First-principles data

transition-state theory on optB88-vdW//r2SCAN+rVV10 predicts that the reaction O-[C3H9Si]* + Hf(NMe2)4 → O-Hf(NMe2)3* + [C3H9Si]NMe2 (Hf(NMe2)4 = tetrakis(dimethylamido)hafnium) at a full inhibitor layer of (dimethylamino)trimethylsilane (bound by SiMe3(NMe2) + H* → SiC3H9* + C2H7N; 3.1 per nm²) on hydroxylated monoclinic HfO2(-111), with 2.3 terminal OH and 2.3 bridging OH per nm² (1.31 nm² cell, gas at 10 Pa) (remark: not checked against measurements; from a constrained structure, not a true saddle; the final products' energy is unknown; with estimated vibrations) has a log10 of the net turnover frequency in s⁻¹ at 150 °C, neglecting competing reactions of -42.4, a log10 of the net turnover frequency in s⁻¹ at 250 °C, neglecting competing reactions of -36.0 and a log10 of the net turnover frequency in s⁻¹ at 350 °C, neglecting competing reactions of -31.6.
transition-state theory on HSE06-D3(BJ)//r2SCAN+rVV10 gives the reaction C10H23OSi* + H* → C10H24OSi at a full inhibitor layer of (dimethylamino)dimethyl(octyl)silane (bound by SiMe2(nOct)(NMe2) + H* → SiC10H23* + C2H7N; 2.8 per nm²) on a-SiO2 (4.1 OH/nm²) (1.45 nm² of surface per supercell) (remark: r2SCAN+rVV10 missed its lab check on layers' densities and losses; a higher saddle may lie on the way; an unconfirmed saddle; one patch of a glass that a learned potential made; the loss may only thin the layer; the slab has a lower form; with estimated vibrations) a log10 of the net turnover frequency in s⁻¹ at 150 °C, neglecting competing reactions of -15.1, a log10 of the net turnover frequency in s⁻¹ at 250 °C, neglecting competing reactions of -8.3, a log10 of the net turnover frequency in s⁻¹ at 350 °C, neglecting competing reactions of -3.7 and a log10 of the net turnover frequency in s⁻¹ at 450 °C, neglecting competing reactions of -0.5.
transition-state theory on r2SCAN+rVV10 predicts that the reaction [C4H9S]* + SiH2(NEt2)2 → NEt2* + [C4H9S]SiH2(NEt2) (SiH2(NEt2)2 = bis(diethylamino)silane) at a full inhibitor layer of butanethiol (bound by BuSH → C4H9S* + ½ H2; 6.1 per nm²) on bare W(110) (1.48 nm² cell, gas at 10 Pa) (remark: not checked against measurements; from a constrained structure, not a true saddle; the final products' energy is unknown; with estimated vibrations) has a log10 of the net turnover frequency in s⁻¹ at 150 °C, neglecting competing reactions of -108.8, a log10 of the net turnover frequency in s⁻¹ at 250 °C, neglecting competing reactions of -88.6 and a log10 of the net turnover frequency in s⁻¹ at 350 °C, neglecting competing reactions of -74.9.